First-principles data

Cu4Al4Te3SeS4 [P1] | PET-MAD-S 1.6+D3(BJ) (machine-learned potential) | bulk elastic modulus 70 GPa
Cu4Al3 [R-3] | PET-OMat-S (machine-learned potential) | bulk elastic modulus 122 GPa
NiPtHf$_2$Si$_2$ [R3m, #160] | DFT (r2SCAN) | bulk elastic modulus 168 GPa
Al$_6$CuAgNi$_2$ [P3m1, #156] | MACE-MPA-0 (machine-learned potential) | bulk elastic modulus 112 GPa
InSiO$_3$ [P$\bar{3}$1m, #162] | DFT-PBEsol | bulk elastic modulus 127 GPa
Ru$_{16}$SiGe [C2/m, #12] | MACE-MPA-0 (machine-learned potential) | bulk elastic modulus 260 GPa
AlHf$_4$P [I422, #97] | DFT-PBEsol | bulk elastic modulus 140 GPa
AgTi$_4$C$_3$ [P6$_3$/mmc, #194] | SevenNet-l3i5 (machine-learned potential) | bulk elastic modulus 161 GPa
RbCs$_3$Br$_4$F$_4$ [Amm2, #38] | DFT-PBEsol | bulk elastic modulus 20 GPa
BiZr$_2$O$_2$ [I4/mmm, #139] | SevenNet-l3i5 (machine-learned potential) | bulk elastic modulus 74 GPa
W3Se5S [Cm] | GFN1-xTB (tight binding) (remark: doubtful: it relaxed to a cell whose proportions differ from the given one's by over 8%) | bulk elastic modulus 56 GPa
V$_2$Ti$_3$N$_4$ [C2/m, #12] | PET-OMat-S (machine-learned potential) | bulk elastic modulus 215 GPa
Pd$_2$Pt$_5$Mg [I4/mmm, #139] | DFT-PBEsol | bulk elastic modulus 229 GPa
Sr2CaPdAl3Ge2 [Amm2] | DFT (r2SCAN) | bulk elastic modulus 61 GPa
Sn$_2$CdZnAs$_4$ [I$\bar{4}$, #82] | DFT-PBEsol | bulk elastic modulus 59 GPa
InSc$_2$YN$_4$ [C2/m, #12] | DFT-PBEsol | bulk elastic modulus 190 GPa
Cu$_5$Ag$_2$ [R$\bar{3}$m, #166] | DFT-PBEsol | bulk elastic modulus 147 GPa
Pt$_2$W$_5$Ta [P$\bar{4}$m2, #115] | PET-OMAD-S (machine-learned potential) | bulk elastic modulus 286 GPa
NiFeCu$_2$Zr$_8$ [P422, #89] | MACE-MPA-0 (machine-learned potential) | bulk elastic modulus 108 GPa
TaMg$_2$N$_3$ [C2/c, #15] | DFT-PBEsol | bulk elastic modulus 154 GPa
BaAl2S2Se2 [Cccm] | PET-OMAD-S+D3(BJ) (machine-learned potential) | bulk elastic modulus 36 GPa
SnCd$_5$ZnO$_8$ [Immm, #71] | SevenNet-l3i5 (machine-learned potential) (remark: doubtful: the cell is unstable against strain in DFT) | bulk elastic modulus 103 GPa
LaMg$_5$Ba$_4$ [P4/mmm, #123] | DFT-PBEsol | bulk elastic modulus 20 GPa
MoTa$_2$W$_6$Nb$_3$ [Immm, #71] | PET-OMat-S (machine-learned potential) | bulk elastic modulus 240 GPa
Hg$_6$Cd$_3$ZnS$_4$Te$_6$ [Pm, #6] | Stillinger-Weber (force field) | bulk elastic modulus 50 GPa
Mg2AgGaSe4 [I-42m] | DFT (r2SCAN) | bulk elastic modulus 53 GPa
InAg$_3$Mg$_2$ [P$\bar{3}$m1, #164] | PET-OMAD-S (machine-learned potential) | bulk elastic modulus 73 GPa
SrMgAuAg [R3m] | DFT-PBEsol | bulk elastic modulus 44 GPa
CoRhMo$_2$ [Pmmm, #47] | hybrid DFT (HSE06) | bulk elastic modulus 295 GPa
Ag$_2$NbHfGe$_4$ [Imma, #74] | PET-OMat-S (machine-learned potential) | bulk elastic modulus 108 GPa
PdNi$_3$Co$_4$Fe$_2$ [P1, #1] | PET-OMat-S (machine-learned potential) | bulk elastic modulus 165 GPa
ZnLiLa$_2$Cd$_8$ [Pmm2, #25] | PET-OMAD-S (machine-learned potential) | bulk elastic modulus 53 GPa